- OH-terminated α-cristobalite SiO2(101) with 4.9 single Si-OH groups per nm², band of the torsion of OH bonded to Hf (one mode per cell) at the reacting site before the step Hf-O-H* + Ti(OMe)4 → Hf-O-Ti(OMe)3* + MeOH (earlier: HfCl4 binds at O-H and loses Cl as HCl, then H2O replaces the grafted group's Cl with OH, releasing HCl (three times)), simulation cell of 1.6 nm²: rev-vdW-DF2 (remark: such values missed their lab check in r2SCAN+rVV10; less sure, as it couples to atoms that were held) harmonic wavenumber 419 cm-1